fcc Ar [#225] / r2SCAN+D3(BJ) / compression modulus 3 GPa; vs measured: bulk modulus = 2.7 GPa (fcc)
Y2H2FBr3 [#156] / PET-MAD-S 1.6+D3(BJ) (machine-learned potential) (remark: without LO-TO splitting) / highest-frequency Γ mode without LO–TO splitting 1281 cm⁻¹
BiGaAg2GeO6 [#5] / MACE-MPA-0 (machine-learned potential) / E_form -1.2 eV atom⁻¹
intermetallic SrCa5Pt3Li3 [#8], at 2 GPa / TM (remark: doubtful: the average over energy may be far from the value at the Fermi level itself, and can even change the other way) / electronic density of states near the Fermi level (within about 0.4 eV) 0.549 states/eV per atom
Sc2PdCu [Fm-3m] / DFT-HSE06 / electronic density of states near the Fermi level (within about 0.2 eV) 0.558 states/eV per atom / mean Fermi speed 6.519 10⁵ m/s / Hill-averaged shear modulus G_H 39.42 GPa / Hill-averaged Young's modulus 104.9 GPa / elastic stiffness coefficient c11 152.5 GPa / elastic stiffness coefficient c12 78.60 GPa
intermetallic PdCo2Pt5Ni2 [#10], +1% uniaxial strain along [100] / DFT-HSE06 / electronic density of states near the Fermi level (within about 0.2 eV) 0.288 states/eV per atom / spin polarization near the Fermi level -7.03 % / highest spin magnetic moment among all atomic sites 2.475 Bohr magnetons / E(ε) − E(0) 0.947 meV/atom / uniaxial stress (tension positive) 2.133 GPa
InAl3SbAs3 [P3m1], -1% biaxial strain in the (0001) plane / DFT-r2SCAN / reciprocal of the direction-averaged inverse hole effective mass 0.253 m₀ / E(ε) − E(0) 2.406 meV/atom / mean in-plane normal stress in the tension-positive convention -1.501 GPa
C8H6S2 [#14], -0.75% uniaxial strain along [001] / PBEsol+D3(BJ) / electron effective mass m* 2.89 m₀
intermetallic CoPtPdCu [#216] / PET-OMat-S (machine-learned potential) / E_form 0.0 eV atom⁻¹
Pb5Si10C [P3m1], on the lattice of Sn5Si10C / DFT-PBEsol / electronic density of states near the Fermi level (within about 0.4 eV) 0.306 states/eV per atom
lithium bismuth oxide LiBiO2 [#129] / MGGAC / E_onset (α = 10 μm⁻¹) 1.562 eV / R at 589 nm 21.79 % / n at 589 nm 2.463 / imaginary refractive index (589 nm) 0.777 / n at 193 nm 2.213 / imaginary refractive index (193 nm) 1.276
intermetallic Ba4PtNi [#12], on the lattice of Ba4PtPd / r2SCAN+rVV10 / calculated energy gap 0.0 eV